{"formula": "Fe4CoPdAu2", "sg": "#139", "xc": "r²SCAN", "magnetic moment per atom [μB per atom]": 1.75}